formula & symmetry & method & formation energy [eV per atom] \\
\hline
YScAsTe & R3m, rhombohedral & LAK & -1.41 \\